Q: What does r²SCAN give for an extra Ag atom in amorphous Al2O3 (Fermi level at mid-gap) (remark: not checked against measurements; a learned potential made the glass)?
A: The preferred charge state is 1 e.

Q: What does HSE06 on r²SCAN geometries give for Li_i at the 90° B-core Shockley partial in cubic BAs (F4̄3m) (Burgers vector 1/6⟨112⟩, line along ⟨110⟩, glide plane (111), core structure: glide set, with the double-period reconstruction, one defect per 13.5 Å of line) (remark: not checked against measurements)?
A: The lowest-formation-energy charge state in the dislocation core, E_F at midgap is 1 e and the thermodynamically stable defect charge state in bulk, midgap Fermi level is 1 e.

Task: estimate the r²SCAN result for an additional manganese atom in the amorphous Si₃N₄ matrix (E_F at midgap) (remark: not checked against measurements; a learned potential made the glass; no lower charge was tried; the guest binds to a flaw of the glass in some cells).
Answer: preferred charge state 0.00 e

Task: estimate the HSE06 on r²SCAN geometries result for silicon on the gallium sublattice at the Sb-core 30° Shockley partial dislocation in cubic GaSb (F4̄3m) (Burgers vector 1/6⟨112⟩, line along ⟨110⟩, glide plane (111), core structure: glide set, with its core atoms paired along the line, one defect per 17.3 Å of line) (remark: not checked against measurements; an electronic state is unsure).
Answer: lowest-formation-energy charge state in the dislocation core, E_F at midgap 1 e and thermodynamically stable defect charge state in bulk, midgap Fermi level 1 e

Q: What does HSE06 on r²SCAN geometries give for an extra Tl atom in fluorosilicate glass (SiOF) with 7% F (E_F at midgap) (remark: not checked against measurements; the glass is a bond-switching model)?
A: The preferred charge state is 1 e.

Task: estimate the HSE06 on r²SCAN geometries result for Ni interstitial at the Ga core of the vacancy-type Frank partial in cubic GaAs (F4̄3m) (Burgers vector b = 1/3⟨111⟩, dislocation line ∥ ⟨110⟩, stacking fault plane (111), most stable core found, defect spacing along the line 16.0 Å) (remark: not checked against measurements).
Answer: lowest-formation-energy charge state in the dislocation core, E_F at midgap 1 e, thermodynamically stable defect charge state in bulk, midgap Fermi level 0.00 e and charge transition level ε(+1/0) in the bulk, relative to the VBM 0.60 eV

Q: What does HSE06 on r²SCAN geometries give for an additional rhodium atom in the amorphous ZrSiO₄ matrix (E_F at midgap) (remark: not checked against measurements; a learned potential made the glass)?
A: The preferred charge state is 1 e.

Q: What does HSE06 on r²SCAN geometries give for an extra iridium atom in amorphous SiO₂ with an OH content of one group per six Si atoms (E_F at midgap) (remark: not checked against measurements; the glass is a bond-switching model)?
A: The preferred charge state is 0.00 e.

Q: What does HSE06 on r²SCAN geometries give for an additional sodium atom in the amorphous HfSiO₄ matrix (E_F at midgap) (remark: not checked against measurements; a learned potential made the glass)?
A: The preferred charge state is 1 e.

Task: estimate the r²SCAN+rVV10 on r²SCAN geometries result for an extra Rh atom in amorphous TiSi2O6 (Fermi level at mid-gap) (remark: not checked against measurements; a learned potential made the glass).
Answer: preferred charge state 1 e

Task: estimate the r²SCAN result for an extra Ta atom in amorphous SiO2 (Fermi level at mid-gap) (remark: not checked against measurements; a learned potential made the glass).
Answer: preferred charge state 1 e

Task: estimate the r²SCAN+rVV10 on r²SCAN geometries result for an added nickel atom in borosilicate glass with B:Si = 4:15 (E_F at midgap) (remark: not checked against measurements; the glass is a bond-switching model).
Answer: preferred charge state 1 e

Q: What does PBEsol on r²SCAN geometries give for an additional gallium atom in the amorphous Al₃O₃N matrix (E_F at midgap) (remark: not checked against measurements; a learned potential made the glass)?
A: The preferred charge state is 1 e.

Task: estimate the HSE06 on r²SCAN geometries result for substitutional As on the Al site at the Al-core 30° Shockley partial in cubic AlAs (F4̄3m) (Burgers vector 1/6⟨112⟩, line along ⟨110⟩, glide plane (111), core structure: glide set, with its core atoms paired along the line, one defect per 16.1 Å of line) (remark: not checked against measurements).
Answer: lowest-formation-energy charge state in the dislocation core, E_F at midgap 2 e, thermodynamically stable defect charge state in bulk, midgap Fermi level 1 e, charge transition level ε(+2/+1) in the bulk, relative to the VBM 0.69 eV and charge transition level ε(+1/0) in the bulk, relative to the VBM 1.13 eV

Task: estimate the r²SCAN+rVV10 on r²SCAN geometries result for an additional silver atom in the amorphous InGaZnO₄ matrix (E_F at midgap) (remark: not checked against measurements; a learned potential made the glass).
Answer: preferred charge state 1 e

Q: What does r²SCAN give for an extra Ni atom in organosilicate glass (SiCOH) with one methyl group to three Si (Fermi level at mid-gap) (remark: not checked against measurements; the glass is a bond-switching model; a higher charge may be more stable)?
A: The preferred charge state is 1 e.

Task: estimate the HSE06 on r²SCAN geometries result for V_C at the interstitial-type Frank partial in cubic C (Fd3̄m) (Burgers vector 1/3⟨111⟩, line along ⟨110⟩, fault plane (111), core structure: 5/7 ring, with every atom fourfold, one defect per 10.1 Å of line) (remark: not checked against measurements).
Answer: lowest-formation-energy charge state in the dislocation core, E_F at midgap 0.00 e, thermodynamically stable defect charge state in bulk, midgap Fermi level -1 e, core-site defect level (0/-1) above bulk E_v 3.62 eV, charge transition level ε(+2/+1) in the bulk, relative to the VBM 0.24 eV, charge transition level ε(+1/0) in the bulk, relative to the VBM 0.75 eV and charge transition level ε(0/-1) in the bulk, relative to the VBM 2.27 eV

Task: estimate the r²SCAN+rVV10 on r²SCAN geometries result for an extra Co atom in amorphous TeO2 (Fermi level at mid-gap) (remark: not checked against measurements; a learned potential made the glass).
Answer: preferred charge state 2 e

Q: What does r²SCAN+rVV10 on r²SCAN geometries give for an extra Ir atom in amorphous GeS2 (Fermi level at mid-gap) (remark: not checked against measurements; a learned potential made the glass; no lower charge was tried; the guest binds to a flaw of the glass in some cells)?
A: The preferred charge state is -1 e.

Task: estimate the HSE06 on r²SCAN geometries result for an additional ruthenium atom in the amorphous TeO₂ matrix (E_F at midgap) (remark: not checked against measurements; a learned potential made the glass).
Answer: preferred charge state 1 e

Q: What does r²SCAN give for an extra Ir atom in borophosphosilicate glass with 3 B and 2 P per 14 Si (E_F at midgap) (remark: not checked against measurements; the glass is a bond-switching model)?
A: The preferred charge state is 0.00 e.

Task: estimate the DD-PBE0 on r²SCAN geometries result for an additional rhodium atom in the amorphous Sc₂O₃ matrix (E_F at midgap) (remark: not checked against measurements; a learned potential made the glass).
Answer: preferred charge state 1 e

Q: What does r²SCAN+rVV10 on r²SCAN geometries give for an additional silver atom in the amorphous Ga₂O₃ matrix (E_F at midgap) (remark: not checked against measurements; a learned potential made the glass)?
A: The preferred charge state is 1 e.

Task: estimate the HSE06 on r²SCAN geometries result for H-free amorphous silicon oxycarbide (9% C) with one extra Rh atom (E_F at midgap) (remark: not checked against measurements; the glass is a bond-switching model).
Answer: preferred charge state 0.00 e